DFT results

Within r2SCAN meta-GGA, Ti<sub>6</sub>NS<sub>2</sub> in C2/m is found to have a states at the Fermi level of 0.63 per eV per atom.